Simulation summary

| Compound | Functional | Remark | Log10 of the rate constant in cm³ molecule⁻¹ s⁻¹ (100 °C, high-pressure limit) | Log10 of the rate constant in cm³ molecule⁻¹ s⁻¹ (200 °C, high-pressure limit) | Log10 of the rate constant in cm³ molecule⁻¹ s⁻¹ (300 °C, high-pressure limit) | Log10 of the rate constant in cm³ molecule⁻¹ s⁻¹ (400 °C, high-pressure limit) |
|---|---|---|---|---|---|---|
| SnHCl₃ + H₂ → SnH₂Cl₂ + HCl (gas-phase protonolysis) | transition-state theory with Eckart tunneling on ωB97M-V//ωB97X-D3(BJ) | this method missed its lab check on rates | -37.7 | -32.1 | -28.5 | -25.9 |